First-principles data

compound  space group  system  method  result
AuNi2La2  Cmmm  -  HSE06  density of states within about 0.2 eV of the Fermi energy 0.559 states/eV per atom
CdCu2GeSeS3  Cm  Cm order with 67% unlike pairs  r2SCAN  V/N 20.6 A^3/atom
In4CoRu3La2  P-4m2  -  HSE12s  calculated energy band gap 0.00 eV
Co3RuNb2  R-3m  -  r2SCAN  lattice parameter a 4.768 angstrom; unit-cell parameter c 12.04 angstrom; mass density 9.750 g/cm3; mean nearest-neighbor separation 2.530 angstrom